Calculations on ordered Ba0.5Ca0.5Ni2Si (space group P-6m2) with r²SCAN yield a product of resistivity and electron mean free path along the least favourable axis of 238 ×10⁻¹⁶ Ω m². Calculations on YScIn2 (space group Pmmm) with r²SCAN yield a product of resistivity and electron mean free path along the least favourable axis of 23.0 ×10⁻¹⁶ Ω m². With r²SCAN, we obtain for Ca2LaPd (space group Pnma) a product of resistivity and electron mean free path along the least favourable axis of 43.4 ×10⁻¹⁶ Ω m² and a spin polarization P of the electric current of -6 %. With r²SCAN, we obtain for TiTaCrRu (space group P4mm) a product of resistivity and electron mean free path along the least favourable axis of 14.3 ×10⁻¹⁶ Ω m² and a spin polarization P of the electric current of -33 %. With r²SCAN, we obtain for Ba3Au4 (space group R-3) a product of resistivity and electron mean free path along the least favourable axis of 32.4 ×10⁻¹⁶ Ω m². Calculations on Sc6MgIr5 (space group Immm) with r²SCAN yield a product of resistivity and electron mean free path along the least favourable axis of 29.4 ×10⁻¹⁶ Ω m². With r²SCAN, we obtain for Mn2RuSe4 (space group C2/m) a product of resistivity and electron mean free path along the least favourable axis of 51.5 ×10⁻¹⁶ Ω m² and a spin polarization P of the electric current of 98 %. Calculations on CaSc2Se3 (space group Immm) with r²SCAN yield a product of resistivity and electron mean free path along the least favourable axis of 20.1 ×10⁻¹⁶ Ω m². With r²SCAN, we obtain for ZrCo3P2 (space group C2/m) a product of resistivity and electron mean free path along the least favourable axis of 65.3 ×10⁻¹⁶ Ω m² and a spin polarization P of the electric current of -13 %. With r²SCAN, we obtain for YZnSn (space group P63/mmc) a product of resistivity and electron mean free path along the least favourable axis of 83.7 ×10⁻¹⁶ Ω m². Calculations on Y4MgRh5 (space group P4/mmm) with r²SCAN yield a product of resistivity and electron mean free path along the least favourable axis of 19.8 ×10⁻¹⁶ Ω m². With r²SCAN, we obtain for Y2Pd2Pb (space group P4/mbm) a product of resistivity and electron mean free path along the least favourable axis of 20.7 ×10⁻¹⁶ Ω m². With r2SCAN+rVV10, we obtain for RhAu2Bi4 (space group C2/m) a product of resistivity and electron mean free path along the least favourable axis of 27.0 ×10⁻¹⁶ Ω m². Calculations on Fe2CoSi (space group Pmmm) with r²SCAN yield a product of resistivity and electron mean free path along the least favourable axis of 11.4 ×10⁻¹⁶ Ω m² and a spin polarization P of the electric current of 49 %. Calculations on Cu2Ag2Zn3 (space group C2/m) with r²SCAN yield a product of resistivity and electron mean free path along the least favourable axis of 10.2 ×10⁻¹⁶ Ω m². With r²SCAN, we obtain for ScNbSi (space group I4/mmm) a product of resistivity and electron mean free path along the least favourable axis of 30.0 ×10⁻¹⁶ Ω m². Calculations on La3AgGa3 (space group C2/m) with r²SCAN yield a product of resistivity and electron mean free path along the least favourable axis of 66.5 ×10⁻¹⁶ Ω m². Calculations on Ca2Mg3Sn4 (space group Cmce) with r²SCAN yield a product of resistivity and electron mean free path along the least favourable axis of 29.0 ×10⁻¹⁶ Ω m². Calculations on YAuGa3 (space group I4mm) with r²SCAN yield a product of resistivity and electron mean free path along the least favourable axis of 59.2 ×10⁻¹⁶ Ω m². With r²SCAN, we obtain for LaYZn2Ge2 (space group P63/mmc) a product of resistivity and electron mean free path along the least favourable axis of 54.7 ×10⁻¹⁶ Ω m². With r²SCAN, we obtain for TiAuGa2 (space group Cmcm) a product of resistivity and electron mean free path along the least favourable axis of 52.1 ×10⁻¹⁶ Ω m². Calculations on MnIn2Cr2S6 (space group C2/m) with r²SCAN yield a product of resistivity and electron mean free path along the least favourable axis of 424 ×10⁻¹⁶ Ω m². Calculations on SrMgPd (space group P-62m) with r²SCAN yield a product of resistivity and electron mean free path along the least favourable axis of 23.0 ×10⁻¹⁶ Ω m². With r²SCAN, we obtain for Ba2Ag2Au (space group Amm2) a product of resistivity and electron mean free path along the least favourable axis of 33.2 ×10⁻¹⁶ Ω m².